1. Co3In2S2 (space group R-3m): GGA-PBE ρ_calc 6.99 g/cm^3, energy relative to competing phases -14 meV per atom, crystal binding energy relative to isolated atoms 4.01 eV per atom, D(E_F) 0.83 per eV per atom
2. hexagonal Pd2Ge (space group P-62m): r²SCAN ρ_calc 10.50 g/cm^3, energy relative to competing phases -65 meV per atom, crystal binding energy relative to isolated atoms 4.55 eV per atom, D(E_F) 0.21 per eV per atom [measured: density 10.69 g/cm³ (Fe2P type, X-ray density)]